Calculated properties

compound; symmetry; system; theory; volume per atom [Å^3/atom]
Ta₂VNbO₁₀ (tantalum vanadium niobium oxide); No. 38; at 20 GPa; PBE; 13.7